With LAK on r2SCAN geometries, we obtain for an O atom (bonded to 1 In, 1 Ga and 1 Zn; 2.89 Å from the defect) at interstitial H (charge -1; as H on metal; nearest metals In at 1.9 Å, In at 2.1 Å, Ga at 3.1 Å, Ga at 3.1 Å and Zn at 3.4 Å) in low-density non-crystalline InGaZnO₄ (mass density 5.24 g/cm³) (remark: such values missed their lab check; a learned potential made the glass; usually not the lowest form at this charge) a NQCC C_Q for ¹⁷O of 3.93 MHz.